Simulation summary

[PBEsol] Hf0.5Zr0.5O2:Al (Pca2₁, 6.25% cation-site substitution, 1.56% of O sites vacant for charge balance), single-domain (001) epitaxial film at +1% in-plane biaxial strain, single Hf15Zr15Al2O63 SQS, 1 ∥ long axis, 3 ∥ polarization defined relative to the fluorite phase (remark: not checked against measurements): elastic modulus C44 = 66 GPa, elastic modulus C55 = 50 GPa, elastic modulus C66 = 86 GPa
[r2SCAN+rVV10] amorphous HfO2 with 6.7 OH per nm², reaction O-H* + MoCl5 → O-MoCl4* + HCl at a full inhibitor layer of 3-hexyne (bound by hexyne + H* → C6H11*; 2.5 per nm²), 1.19 nm² cell (remark: an unconfirmed saddle; one patch of a glass that a learned potential made): H–Cl distance of the forming or breaking bond in the activated complex = 1.38 Å, Mo–O distance of the forming or breaking bond in the activated complex = 1.88 Å, O–H distance of the forming or breaking bond in the activated complex = 1.59 Å, Mo–Cl distance of the forming or breaking bond in the activated complex = 2.68 Å
[LAK on r2SCAN geometries] amorphous indium gallium zinc oxide with an atomic ratio of In:Ga:Zn = 4:1:1, O atom (bonded to 3 In and 1 Ga; 3.62 Å from the defect) at interstitial H (charge +1; as a hydroxyl; nearest metals In at 2.7 Å, Ga at 2.7 Å, In at 2.7 Å, In at 2.8 Å and In at 2.9 Å) (remark: such values missed their lab check; a learned potential made the glass): oxygen-17 quadrupolar coupling C_Q = -1.83 MHz
[rev-vdW-DF2//r2SCAN+rVV10] AlEt3 adsorbed on Si(111), with one CH3 on each top Si atom, coverage 0.87 per nm², intact (remark: not checked against measurements; counts from the monomer, though the vapour can be largely dimers): E_ads (negative for stable adsorption) = -0.55 eV
[B2GP-PLYP-D3(BJ)//ωB97X-D3(BJ)] the gas-phase dissociative ionization e⁻ + HfCl(OMe)3 → HfCl(OMe)2 + OCH3⁺ (rearranged) + 2 e⁻ (remark: not checked against measurements): thermodynamic threshold (T = 0 K) = 12.41 eV
[harmonic transition-state theory on optB88-vdW//rev-vdW-DF2] dissociation of adsorbed MoBr4 into adsorbed MoBr3 and Br on N-precovered Mo(110) (8.0 N atoms per nm²), A = 1.12 nm² (remark: the same calculation in rev-vdW-DF2 missed its lab check on clean surfaces' barriers; the saddle has no imaginary mode on a rigid slab; the layer rearranges into a higher form than its reference, and a lower one may exist): log10 γ (reaction probability per gas-phase collision with the surface, no blocking by the layer, 300 °C) = 0.0
[RPBE on rescaled rev-vdW-DF2 geometries] O diffusion into the Rh(111) surface, 1.8 O/nm², most stable site at depth ≤ 2.15 Å → most stable site at 2.15–4.3 Å depth: overall energy barrier without zero-point correction = 2.04 eV
[LAK on r2SCAN geometries] InGaZnO4 in the amorphous phase, In atom (bonded to 6 O at 2.15 to 2.24 Å), melt-quench model no. 7, without defects (remark: such values missed their lab check, which had only other elements; a learned potential made the glass): QCC C_Q for In-115 = 88 MHz
[PBEsol] lone Cu ad-atom on Au(111) (remark: the same calculation in r2SCAN+rVV10 missed its lab check on metal adatoms): E_ads (vs. isolated atom, negative = bound) = -3.033 eV
[LAK on r2SCAN geometries] amorphous In-Ga-O with In:Ga = 3:1, O atom (bonded to 4 In; 2.86 Å from the defect) at an O vacancy holding two H (charge 0; as two H on metals; the missing O was bonded to 2 In and 2 Ga; nearest metals Ga at 2.1 Å, In at 2.1 Å, Ga at 2.2 Å, In at 2.5 Å and Ga at 3.3 Å) (remark: such values missed their lab check; a learned potential made the glass): oxygen-17 quadrupolar coupling C_Q = 1.50 MHz
[PBEsol on HSE06 geometries] alpha-quartz SiO2 (P3221), F on O's site next to interstitial F, charge -1, spin 1/2, about C1 symmetry (remark: this charge is never the stable one): net spin magnetization summed over all F sites = 0.17 electrons, net spin magnetization summed over all O sites = 0.24 electrons, net spin magnetization summed over all Si sites = 0.60 electrons
[r2SCAN+rVV10] one V atom on free-standing monolayer 1T-HfS2 with one S vacancy in the upper face, where it lands from below (remark: the spin state depends on the k-mesh): local magnetic moment on the V atom from Hirshfeld partitioning = 0.83 Bohr magnetons, total spin magnetic moment = 1 Bohr magnetons
[transition-state theory on optB88-vdW//r2SCAN+rVV10 (no better than guessing on published processes)] bare Si0.5Ge0.5(100), with buckled dimers (p(2×2)) versus amorphous SiO2 with 4.1 OH per nm², initial uptake of B2H6 with no inhibitor, p_precursor = 10 Pa (remark: r2SCAN+rVV10 missed its lab check on sticking probabilities; first steps on ideal surfaces, not a film's selectivity; one patch of a glass that a learned potential made; the limits are for a further step that takes 1 s or no time; the slab has a lower form; this approach missed its lab check on selectivity; uptake on bare SiGe may be too low): lower bound of the base-10 logarithm of the relative uptake rate on bare SiGe versus SiO2 at 400 °C = -0.1, lower bound of the base-10 logarithm of the relative uptake rate on bare SiGe versus SiO2 at 500 °C = -1.7, lower bound of the base-10 logarithm of the relative uptake rate on bare SiGe versus SiO2 at 600 °C = -2.9, upper limit of log10(uptake rate on bare SiGe / uptake rate on SiO2) at 400 °C = 4.8, upper limit of log10(uptake rate on bare SiGe / uptake rate on SiO2) at 500 °C = 4.2, upper limit of log10(uptake rate on bare SiGe / uptake rate on SiO2) at 600 °C = 3.7
[r2SCAN-D4//ωB97X-D3(BJ)] dissociative electron ionisation of an isolated InO(OH) molecule into In(OH)⁺, atomic oxygen and 2 outgoing electrons (remark: not checked against measurements): thermodynamic threshold (T = 0 K) = 11.49 eV
[LDA] Ca/Ti co-substituted AlN in the layered hexagonal phase, kept flat, with cation-site fractions of 25% and 25%, respectively, zero external stress, random alloy modelled by one Al24Ca12Ti12N48 SQS (remark: the same calculation in HSE06 missed its lab check): computed VBM–CBM gap (counting any defect levels) = 0.5 eV
[transition-state theory with Eckart tunneling on PBE0-D3(BJ)//ωB97X-D3(BJ)] GeCl4 + HCOOH → GeCl3OCHO + HCl (gas-phase protonolysis) (remark: the same calculation in ωB97M-V missed its lab check on rates): log10 of the high-pressure-limit rate constant (cm³ molecule⁻¹ s⁻¹) at 100 °C = -24.0, log10 of the high-pressure-limit rate constant (cm³ molecule⁻¹ s⁻¹) at 200 °C = -21.9, log10 of the high-pressure-limit rate constant (cm³ molecule⁻¹ s⁻¹) at 300 °C = -20.6, log10 of the high-pressure-limit rate constant (cm³ molecule⁻¹ s⁻¹) at 400 °C = -19.6
[transition-state theory on r2SCAN+rVV10] hydrogen-free silicon oxycarbide glass with 9 atomic percent carbon (simulated as Si42C10O64), one He atom (remark: not checked against measurements; the glass is a bond-switching model; uncertain by an order of magnitude or more; a real film may be far more permeable; in some cells the top is approximate, as no saddle converged): log10 of the permeability coefficient in mol/(m·s·Pa) at infinite dilution and 25 °C, median over 5 simulation cells = -15.2, log10 of the permeability coefficient in mol/(m·s·Pa) at infinite dilution and 200 °C, median over 5 simulation cells = -14.3, log10 of the permeability coefficient in mol/(m·s·Pa) at infinite dilution and 400 °C, median over 5 simulation cells = -13.9, log10 of the permeability coefficient in mol/(m·s·Pa) at infinite dilution and 900 °C, median over 5 simulation cells = -13.4
[rev-vdW-DF2] adlayer of RuCp on Ru(10-11), A = 1.59 nm² (remark: not checked against measurements): mean formation energy per adsorbate at 4.4 per nm², against Ru(s), CH4(g) and H2(g) = 5.01 eV
[rev-vdW-DF2] reaction Ta((CH3)3CNH)(NH2)* → Ta((CH3)3CNH2)(NH)* on N-terminated ε-TaN(10-11) (remark: this method missed its lab check): barrier height from the adsorbed reactant to the transition state = 1.67 eV
[r2SCAN] gallium nitride (GaN) (P6_3mc), Bi substituting for N at the I2 intrinsic stacking fault on (0001), in the q = 0 charge state (remark: not checked against measurements): E_seg at the site nearest the fault plane, negative for binding = -0.129 eV, change in fault energy per 1% of sites, estimated for a dilute random solid solution = -2.1 mJ/m²
[rev-vdW-DF2] loss of one H atom from adsorbed SiH3F to the W(110) surface, leaving SiH2F* and H* (remark: this method missed its lab check; it probably has a faster way to split): barrier height from the adsorbed reactant to the transition state = 0.04 eV, transition-state energy relative to the gas-phase reactant = -2.68 eV
[r2SCAN+rVV10] coherent epitaxial Ru film on Cu(110) (remark: this method missed its lab check on wetting): formation energy per atom of monolayer 1 relative to the unstrained bulk metal (negative = wetting) = 1.42 eV, energy change per atom on transferring metal from its unstrained bulk to monolayer 2 = -0.06 eV, energy change per atom on transferring metal from its unstrained bulk to monolayer 3 = 0.61 eV, surface energy change Δγ at 1 ML, with the film metal referenced to its bulk = 2.54 J/m^2, first-layer binding energy per atom with respect to isolated gas-phase atoms (positive if bound) = 5.25 eV, overlayer-to-subsurface energy difference per atom, E_sub − E_surf, for the first ML capped by one substrate layer = -0.56 eV
[PBEsol ΔSCF on r2SCAN+rVV10 geometries] β-Si3N4(0001) surface with 6.0 NH2 and 6.0 NH groups per nm², O atom (in C6H15O3Si; bonded to C and Si; accepting an H bond from N; one of 3 alike) of the adsorbed product of the step N-H* + Si(OEt)4 → N-Si(OEt)3* + EtOH, adsorbed at an areal density of 0.67/nm² (remark: its lab check passed, but had no case like this; the product may have lower forms): EB(O 1s) (adsorbate-free surface E_vac = 0, calibrated to one experimental line) = 536.42 eV
[HSE06] V_O in a-Ga-Zn-O (Ga:Zn = 1:5), O site with 2 Ga + 1 Zn neighbours, averaged over 3 sites (remark: a learned potential made the glass; not checked against measurements): lowest single-hop migration barrier of the vacancy in charge state +2 = 0.93 eV
[HSE06 on r2SCAN+rVV10 geometries] 180° domain wall on the (010) plane of Pca2_1 ZrO2, with the tetragonal pattern reversed and the polar layers shifted by half a cell, strained across the polar axis by 0% along a and -1.5% along b (remark: not checked against measurements): computed VBM–CBM gap (of a single domain, on the supercell's k-mesh) = 5.5 eV, computed VBM–CBM gap (with the walls, on the supercell's k-mesh) = 5.0 eV, E_VBM − E_VBM(single domain) = 0.45 eV, Ec − Ec(single domain) = -0.10 eV
[ωB97M-V//ωB97X-D3(BJ)] polar dissociation of an isolated SiFClI molecule to SiFI⁺ and Cl⁻ by electron impact (remark: not checked against measurements): thermodynamic threshold (T = 0 K) = 8.62 eV
[a collision-limit estimate on ωB97M(2)//PBE0-D3(BJ) with Lindemann falloff] the gas-phase reaction Al(EtCp)Cl2 → Al(EtCp)Cl + Cl (remark: not checked against measurements): log10 of the upper limit to the rate constant in s⁻¹ at 300 °C in 100 Pa of N2 = -26.0
[LDA] 5-layer stack of MoS2 in AbA CaC AcA CaC AcA stacking, anion positions in capital letters, lowest atomic plane first (remark: not checked against measurements): E_VBM − E_vac (top side) = -5.438 eV, CBM vs. vacuum (top surface) = -4.634 eV
[LDA] bilayer of α-In2Se3-type Ga2Se3 (fourfold side down) on α-In2Se3-type Ga2Se3 (fourfold side up) in AcBbA AbBcA stacking, anion positions in capital letters, lowest atomic plane first (remark: not checked against measurements): bilayer energy minus that of the AcBbA BcCaB stacking order = 63.38 meV per unit cell, vertical separation between the closest atomic planes of neighboring layers = 3.853 Å
[r2SCAN] amorphous indium gallium zinc oxide with an atomic ratio of In:Ga:Zn = 5:1:3, O atom (bonded to 3 In and 1 Zn; 3.34 Å from the defect) at an O vacancy (charge +2; the missing O was bonded to 3 In and 1 Zn; nearest metals In at 2.3 Å, In at 2.7 Å, Zn at 2.7 Å, In at 2.8 Å and In at 3.4 Å) (remark: such values missed their lab check; a learned potential made the glass; includes a lasting rearrangement of the glass): oxygen-17 quadrupolar coupling C_Q = -2.84 MHz, asymmetry ηQ of the quadrupole coupling tensor = 0.54
[r2SCAN] In2O3 in the amorphous phase, In atom (neighbours O at 2.12, 2.15, 2.18, 2.21 and 2.26 Å; H at 1.91 Å; nearest metal In at 3.23 Å; 1.91 Å from the defect) at an O vacancy holding one H (charge +1; as H on metal; the missing O was bonded to 4 In; nearest metals In at 1.9 Å, In at 2.2 Å, In at 2.3 Å, In at 2.5 Å and In at 3.7 Å) (remark: not checked against measurements; a learned potential made the glass; without the cell's charged background, about 0.2 eV higher per unit of positive charge; with the core hole its sign may differ): initial-state indium 1s core-electron binding energy minus its mean value in the film without defects = 0.18 eV, In 1s BE shift (initial state only, same atom, defective minus pristine) = 0.39 eV
[HSE06] N on O's site with added H near the interface of amorphous SiO2 on amorphous InGaZnO4 (model 2), 1.5 Å into the amorphous InGaZnO4 from interface 1 (remark: one site in one model; a metastable level; the glass itself may hold the carrier; the passivant doesn't stay bonded at the defect; this method missed its lab check): Et − Ev (+1/0), a-InGaZnO4 = 0.47 eV